Simulation summary

MoIr [Amm2] was studied in LAK, where its density of states N(E) averaged over approximately E$_{F}$ ± 0.2 eV equals 0.664 states/eV per atom.

Within DFT (PBEsol), Ni$_{7}$Cu [Fm$\bar{3}$m] is found to have a density of states N(E) averaged over approximately E$_{F}$ ± 0.2 eV of 1.390 states/eV per atom, an electron spin polarization in an energy window around E$_{F}$ of -73.12 % and a maximum local spin moment of 0.614 μ_B.

Nb$_{3}$CoAl$_{3}$Si$_{2}$ [P$\bar{6}$2m] was studied in WC, where its density of states N(E) averaged over approximately E$_{F}$ ± 0.2 eV equals 0.467 states/eV per atom.

RuIr$_{3}$ [I4/mmm] was studied in optPBE-vdW, where its density of states N(E) averaged over approximately E$_{F}$ ± 0.2 eV equals 0.983 states/eV per atom and its mean carrier speed at the Fermi energy equals 6.031 10⁵ m/s.

Within OFR2, Ta3Mo [Immm] is found to have a density of states N(E) averaged over approximately E$_{F}$ ± 0.2 eV of 0.933 states/eV per atom and a mean carrier speed at the Fermi energy of 4.712 10⁵ m/s.

Heusler-type Mn$_{3}$Si (ε_[001] = -3.6%, uniaxial) was studied in AM05, where its density of states N(E) averaged over approximately E$_{F}$ ± 0.2 eV equals 1.122 states/eV per atom, its mean carrier speed at the Fermi energy equals 1.743 10⁵ m/s, its electron spin polarization in an energy window around E$_{F}$ equals 58.54 %, its maximum local spin moment equals 1.944 μ_B, its strain energy per atom equals 8.917 meV/atom and its applied uniaxial stress (σ > 0 for tension) equals -6.836 GPa. Measurements on unstrained Mn3Si (DO3, Fm-3m) find an ordered moment of 1.7 μB (for Mn, B site, neutron diffraction).

Within r2SCAN meta-GGA, RuIn$_{2}$ [Fddd] is found to have a density of states N(E) averaged over approximately E$_{F}$ ± 0.2 eV of 0.115 states/eV per atom, an arithmetic mean of the Voigt and Reuss shear moduli of 54.20 GPa, a VRH-averaged elastic modulus E of 142.7 GPa, a ν$_{VRH}$ of 0.317, an isotropic aggregate V$_{P}$ of 4.502 km/s and a transverse wave speed c$_{T}$ in a polycrystalline solid of 2.332 km/s.

Within DFT-LDA, TiRhPdCu [Pmmm] is found to have a density of states N(E) averaged over approximately E$_{F}$ ± 0.2 eV of 0.242 states/eV per atom and a mean carrier speed at the Fermi energy of 3.455 10⁵ m/s.

Hf$_{4}$NiSi [I422] was studied in optB88-vdW, where its density of states N(E) averaged over approximately E$_{F}$ ± 0.2 eV equals 1.103 states/eV per atom.

Sc$_{2}$SnC [R$\bar{3}$m] was studied in DFT-LDA, where its density of states N(E) averaged over approximately E$_{F}$ ± 0.2 eV equals 0.388 states/eV per atom and its mean carrier speed at the Fermi energy equals 5.012 10⁵ m/s.

Within r2SCAN meta-GGA, MnLi$_{5}$ [Cmmm] (remark: not the ground state) is found to have a density of states N(E) averaged over approximately E$_{F}$ ± 0.2 eV of 0.483 states/eV per atom, an electron spin polarization in an energy window around E$_{F}$ of -18.19 % and a maximum local spin moment of 4.663 μ_B.

Within DFT (PBEsol), MnFe$_{2}$ZnN [P4/mmm] (biaxial ε$_{∥}$ = +2%, (110) plane) is found to have a density of states N(E) averaged over approximately E$_{F}$ ± 0.2 eV of 0.831 states/eV per atom, an electron spin polarization in an energy window around E$_{F}$ of -13.39 %, a maximum local spin moment of 1.490 μ_B, a strain energy per atom of 10.08 meV/atom and an average in-plane stress (tensile positive) of 7.947 GPa.

Within HSE06 hybrid DFT, YScTa [I4mm] is found to have a density of states N(E) averaged over approximately E$_{F}$ ± 0.2 eV of 0.748 states/eV per atom and a mean carrier speed at the Fermi energy of 3.480 10⁵ m/s.

Within LAK, NbVMo2 [F-43m] is found to have a density of states N(E) averaged over approximately E$_{F}$ ± 0.2 eV of 0.854 states/eV per atom and a mean carrier speed at the Fermi energy of 5.442 10⁵ m/s.

LaHf$_{2}$Ga$_{2}$ [I4/mmm] was studied in PBEsol+SOC, where its density of states N(E) averaged over approximately E$_{F}$ ± 0.2 eV equals 1.191 states/eV per atom.

YRh$_{2}$NiB [P4/mmm] (+2% axial strain along [100] at fixed cross-section) was studied in DFT (PBEsol), where its density of states N(E) averaged over approximately E$_{F}$ ± 0.2 eV equals 0.065 states/eV per atom, its strain energy per atom equals 5.821 meV/atom and its applied uniaxial stress (σ > 0 for tension) equals 6.652 GPa.

Within DFT-LDA, Ge$_{5}$Si$_{2}$C [P3m1] is found to have a density of states N(E) averaged over approximately E$_{F}$ ± 0.2 eV of 0.095 states/eV per atom.

VO$_{3}$ [P6$_{3}$22] was studied in LDA+U (remark: doubtful: the run may have ended in a false, metastable or unconverged electronic or spin state), where its density of states N(E) averaged over approximately E$_{F}$ ± 0.2 eV equals 0.865 states/eV per atom and its maximum local spin moment equals 0.000 μ_B.

Within HSE06 hybrid DFT, La2Zn2Sn [Immm] is found to have a density of states N(E) averaged over approximately E$_{F}$ ± 0.2 eV of 0.768 states/eV per atom.

LaNiO$_{2}$ [P4/mmm] was studied in HSEsol, where its density of states N(E) averaged over approximately E$_{F}$ ± 0.2 eV equals 0.071 states/eV per atom, its electron spin polarization in an energy window around E$_{F}$ equals 67.75 % and its maximum local spin moment equals 0.984 μ_B.

Ta$_{3}$Mn [Cmmm] was studied in DFT (PBEsol), where its density of states N(E) averaged over approximately E$_{F}$ ± 0.2 eV equals 0.873 states/eV per atom and its mean carrier speed at the Fermi energy equals 4.352 10⁵ m/s.

WPt3 [Pm-3m] (on the lattice of WNi3) was studied in OFR2, where its density of states N(E) averaged over approximately E$_{F}$ ± 0.2 eV equals 1.069 states/eV per atom and its mean carrier speed at the Fermi energy equals 4.185 10⁵ m/s.

NaCoF$_{6}$ [R$\bar{3}$] (in the unit cell of NaIrF$_{6}$) was studied in LDA+U, where its density of states N(E) averaged over approximately E$_{F}$ ± 0.2 eV equals 1.339 states/eV per atom, its electron spin polarization in an energy window around E$_{F}$ equals 1.28 % and its maximum local spin moment equals 2.667 μ_B.

Ca4La4IrRu [I4/mmm] (+1% biaxial strain in the (001) plane) was studied in HSE06 hybrid DFT, where its density of states N(E) averaged over approximately E$_{F}$ ± 0.2 eV equals 0.618 states/eV per atom, its strain energy per atom equals 1.843 meV/atom and its average in-plane stress (tensile positive) equals 0.823 GPa.